formula, system, theory, remark, "EB(Zn 2p3/2) (adsorbate-free surface E_vac = 0, calibrated to one experimental line) [eV]"
wurtzite (B4) ZnO with a bare (10-10) surface, "surface Zn atom (bonded to 3 O, and to N of the adsorbate; 0.1 Å above the adsorbate-free surface's top heavy atom; one of 2 alike) beside the adsorbed product of the step Sn(NMe2)4 → Sn(NMe2)3* + NMe2*, surface concentration Γ = 0.75 nm⁻²", HSE06 ΔSCF on r2SCAN+rVV10 geometries, "its lab check passed, but had no case like this; its calibration, in a metal, may not carry over; the product may have lower forms", 1026.08